First-principles data

According to PBE0-D3(BJ)//ωB97X-D3(BJ), the SiBr2 + Br⁺ + 2e⁻ channel in the electron ionization of gas-phase SiBr3 (remark: not checked against measurements) has a thermochemical threshold at 0 K of 14.11 eV.
At the PBE0-D3(BJ)//ωB97X-D3(BJ) level, the electron-induced heterolytic cleavage GaFBr → GaF⁺ + Br⁻ in the gas phase (remark: not checked against measurements) shows a thermochemical threshold at 0 K of 8.68 eV.
According to B2GP-PLYP-D3(BJ)//ωB97X-D3(BJ), the process e⁻ + NHBr2 → NHBr⁻ + Br (DEA, gas phase, product anion as loosely associated fragments) (remark: not checked against measurements) has a thermochemical threshold at 0 K of -0.05 eV.
According to r2SCAN-D4//ωB97X-D3(BJ), the gas-phase electron-impact dissociative ionization e + CHFBr2 → CHBr2⁺ + F + 2e has a thermochemical threshold at 0 K of 12.59 eV.
At the PBE0-D3(BJ)//ωB97X-D3(BJ) level, the gas-phase dissociative electron attachment e⁻ + GeMeI2 → GeI2⁻ + CH3 (remark: not checked against measurements) shows a thermochemical threshold at 0 K of -0.43 eV.
At the r2SCAN-D4//ωB97X-D3(BJ) level, the reaction CFClBr(g) + e⁻ → CFBr⁻(g) + Cl(g) (remark: not checked against measurements) shows a thermochemical threshold at 0 K of 1.34 eV.
According to B2GP-PLYP-D3(BJ)//ωB97X-D3(BJ), dissociative electron attachment to gas-phase InF2(NH2) yielding F⁻ and InF(NH2) (remark: not checked against measurements) has a thermochemical threshold at 0 K of 1.22 eV.
At the PBE0-D3(BJ)//ωB97X-D3(BJ) level, the gas-phase dissociative ionization e⁻ + SnF2(NH2)2 → SnF2(NH2)⁺ + NH2 + 2 e⁻ (remark: not checked against measurements; a structure keeps a stray imaginary mode) shows a thermochemical threshold at 0 K of 11.76 eV.
At the ωB97M-V//ωB97X-D3(BJ) level, the gas-phase dissociative ionization e⁻ + WCp(CO)2 → W(CO)2⁺ + Cp + 2 e⁻ (remark: not checked against measurements; a ground state's spin is unsure) shows a thermochemical threshold at 0 K of 12.15 eV.
According to PBE0-D3(BJ)//ωB97X-D3(BJ), the gas-phase dissociative ionization e⁻ + MoCpCl(CO)3 → MoCpCl(CO)2 + CO⁺ + 2 e⁻ (remark: not checked against measurements; a ground state's spin is unsure) has a thermochemical threshold at 0 K of 15.36 eV.
According to r2SCAN-D4//ωB97X-D3(BJ), the gas-phase dissociative ionization e⁻ + PCl2(OSiMe3) → PCl(OSiMe3)⁺ + Cl + 2 e⁻ (remark: not checked against measurements) has a thermochemical threshold at 0 K of 10.67 eV.
According to CCSD(T)//ωB97X-D3(BJ), the gas-phase ion-pair formation e⁻ + SiH2(OMe) → SiH2⁻ + OCH3⁺ (rearranged) + e⁻ (remark: not checked against measurements) has a thermochemical threshold at 0 K of 9.80 eV.
According to PBE0-D3(BJ)//ωB97X-D3(BJ), the gas-phase dissociative ionization e⁻ + PMe2(OSiMe3) → PMe(OSiMe3) + CH3⁺ + 2 e⁻ (remark: not checked against measurements) has a thermochemical threshold at 0 K of 12.97 eV.
At the r2SCAN-D4//ωB97X-D3(BJ) level, the electron-induced heterolytic cleavage InF(NH2)2 → In(NH2)2⁺ + F⁻ in the gas phase (remark: not checked against measurements) shows a thermochemical threshold at 0 K of 8.28 eV.
At the CCSD(T)//ωB97X-D3(BJ) level, the gas-phase ion-pair formation e⁻ + SiCp → Si⁺ + Cp⁻ + e⁻ (remark: not checked against measurements) shows a thermochemical threshold at 0 K of 9.30 eV.
At the r2SCAN-D4//ωB97X-D3(BJ) level, the gas-phase dissociative ionization e⁻ + GaMe(hfac) → Ga(hfac)⁺ + CH3 + 2 e⁻ (hfac: hexafluoroacetylacetonato) (remark: not checked against measurements) shows a thermochemical threshold at 0 K of 10.31 eV.
According to ωB97M-V//ωB97X-D3(BJ), the reaction TiF4(AsH3)(g) + e⁻ → TiF4⁻(g) + AsH3⁺(g) + e⁻ (remark: not checked against measurements) has a thermochemical threshold at 0 K of 8.07 eV.
At the r2SCAN-D4//ωB97X-D3(BJ) level, the gas-phase dissociative ionization e⁻ + TeMe(CF3) → TeMe + CF3⁺ + 2 e⁻ (remark: not checked against measurements) shows a thermochemical threshold at 0 K of 11.21 eV.
According to ωB97M-V//ωB97X-D3(BJ), the gas-phase dissociative ionization e⁻ + SiCl(OEt) → SiCl + OEt⁺ (rearranged) + 2 e⁻ (remark: not checked against measurements) has a thermochemical threshold at 0 K of 11.09 eV.
According to PBE0-D3(BJ)//ωB97X-D3(BJ), the gas-phase ion-pair formation e⁻ + ZrOF2 → ZrOF⁺ + F⁻ + e⁻ (remark: not checked against measurements) has a thermochemical threshold at 0 K of 10.34 eV.
According to r2SCAN-D4//ωB97X-D3(BJ), the gas-phase ion-pair formation e⁻ + TaCl5(NHMe2) → TaCl4(NHMe2)⁺ + Cl⁻ + e⁻ (remark: not checked against measurements) has a thermochemical threshold at 0 K of 6.68 eV.
At the r2SCAN-D4//ωB97X-D3(BJ) level, the MoCl4(AsH3) + Cl⁺ + 2e⁻ channel in the electron ionization of gas-phase MoCl5(AsH3) (remark: not checked against measurements) shows a thermochemical threshold at 0 K of 15.03 eV.
At the B2GP-PLYP-D3(BJ)//ωB97X-D3(BJ) level, the gas-phase ion-pair formation e⁻ + NiF(dmamp) → NiF⁻ + dmamp⁺ (rearranged) + e⁻ (dmamp: 1-dimethylamino-2-methyl-2-propoxo) (remark: not checked against measurements; a ground state's spin is unsure) shows a thermochemical threshold at 0 K of 7.97 eV.
According to ωB97M-V//ωB97X-D3(BJ), the gas-phase dissociative ionization e⁻ + AlCl3(AsH3) → AlCl3⁺ + AsH3 + 2 e⁻ (remark: not checked against measurements) has a thermochemical threshold at 0 K of 11.99 eV.
According to B2GP-PLYP-D3(BJ)//ωB97X-D3(BJ), the gas-phase dissociative ionization e⁻ + Ga(vinyl)3 → Ga(vinyl)2⁺ + C2H3 + 2 e⁻ (remark: not checked against measurements) has a thermochemical threshold at 0 K of 9.64 eV.
According to B2GP-PLYP-D3(BJ)//ωB97X-D3(BJ), the gas-phase EI fragmentation Ir(SiH3)(CO) + e⁻ → [Ir(SiH3)]⁺ (rearrangement ion) + CO + 2e⁻ (remark: not checked against measurements) has a thermochemical threshold at 0 K of 9.83 eV.
According to B2GP-PLYP-D3(BJ)//ωB97X-D3(BJ), dissociative electron attachment to gas-phase TeHF yielding F⁻ and TeH (remark: not checked against measurements) has a thermochemical threshold at 0 K of -0.04 eV.
According to r2SCAN-D4//ωB97X-D3(BJ), dissociative electron attachment to gas-phase CH2FCl yielding F⁻ and CH2Cl (remark: not checked against measurements) has a thermochemical threshold at 0 K of 1.23 eV.
At the B2GP-PLYP-D3(BJ)//ωB97X-D3(BJ) level, the reaction RuOCl3(g) + e⁻ → RuCl3⁻(g) + O(g) (remark: not checked against measurements) shows a thermochemical threshold at 0 K of 0.92 eV.
According to B2GP-PLYP-D3(BJ)//ωB97X-D3(BJ), the gas-phase dissociative electron attachment e⁻ + GaCl2(OCH2CF3) → GaCl2 + OCH2CF3⁻ (remark: not checked against measurements) has a thermochemical threshold at 0 K of 1.37 eV.
According to B2GP-PLYP-D3(BJ)//ωB97X-D3(BJ), the gas-phase dissociative ionization e⁻ + Nb(NtBu)(OH)3 → Nb(OH)3⁺ + NtBu + 2 e⁻ (remark: not checked against measurements) has a thermochemical threshold at 0 K of 12.24 eV.
At the CCSD(T)//ωB97X-D3(BJ) level, the electron-induced heterolytic cleavage ZnHBr → ZnBr⁺ + H⁻ in the gas phase (remark: not checked against measurements) shows a thermochemical threshold at 0 K of 11.29 eV.